Calculated properties

hexagonal As3Cs2Mo3 [P-6m2] | r²SCAN+rVV10 | E_form: -0.44 eV per atom
monoclinic CsOTl [C2/m] | r²SCAN+rVV10 | E_form: -1.13 eV per atom
monoclinic Cs2O5Se2 [C2/c] | DFT (r2SCAN) | E_form: -1.35 eV per atom
tetragonal CaO6W2 [P4/mmm] | DFT (r2SCAN) | E_form: -2.55 eV per atom
tetragonal As5Cd6K4 [I4/mmm] | DFT (r2SCAN) | E_form: -0.43 eV per atom
monoclinic Mg2N3Nb [Cm] | DFT (r2SCAN) | E_form: -1.22 eV per atom
orthorhombic Ga2MoTiZr2 [Immm] | DFT (r2SCAN) | E_form: -0.52 eV per atom
ZrNSe [P-3m1] | DFT (r2SCAN) | E_form: -1.38 eV per atom
orthorhombic ReWZr [Imma] | DFT (r2SCAN) | E_form: -0.29 eV per atom
orthorhombic AuCsK [Pnma] | DFT (r2SCAN) | E_form: -0.21 eV per atom
tetragonal GaIr5Sc2Si2 [P4/mbm] | DFT (r2SCAN) | E_form: -0.94 eV per atom
ZnCN2 [I-42d] | DFT (r2SCAN) | E_form: -0.15 eV per atom